First-principles data

| Crystal | System | Theory | Remark | Result |
|---|---|---|---|---|
| gaseous TeEt2 | name: diethyltellurium | binary-encounter-Bethe (BEB) theory on Hartree-Fock orbitals with an ωB97M-V threshold | this method missed its lab check | maximum of the total ionization cross section σ_ion(E) for electron collisions 16.6 Å² |
| clean InAs(110) surface | reaction P (adatom) + As (top layer) → P (top layer) + As (adatom) (incorporation of an adatom), 1.57 nm² cell | rev-vdW-DF2//r2SCAN+rVV10 | not checked against measurements | incorporation energy (negative if favourable) -0.02 eV |
| bare Ni(111) | etch step HF(g) → F (on 3 Ni) + H (on 3 Ni) (HF breaking its H-F bond), 0.83 nm² cell | transition-state theory on RPBE//r2SCAN+rVV10 | not checked against measurements | log10 of the rate of passing over the activation barrier in s⁻¹ per available site, gas reactant at 1 Torr, 25 °C -7.4; log10 of the rate of passing over the activation barrier in s⁻¹ per available site, gas reactant at 1 Torr, 250 °C -2.8; log10 of the rate of passing over the activation barrier in s⁻¹ per available site, gas reactant at 1 Torr, 600 °C -0.2 |
| HF2⁻-mediated Zr–O bond scission in the ZrO2 model cluster Zr(OH)3-OZr(OH)3 in water | 4 further explicit waters, etchant at 1 mol/L, a path on which the metal first binds the new group | ωB97M-V/SMD//B3LYP-D4 | this method missed its lab check; the change with temperature is unreliable; the metal has fewer neighbors than in many solids, so may react far more easily than its film; the metal may hold too few waters; ωB97M-V's barriers on metals are below measured ones; forms with a further bridge, which can be much lower, were left out | overall free-energy barrier ΔG‡ (80 °C, largest climb from the reactants or any earlier minimum) 58.6 kJ/mol; common logarithm of the transition-state theory (TST) rate per bond per second in 1 molar etchant at 80 °C 4.2 |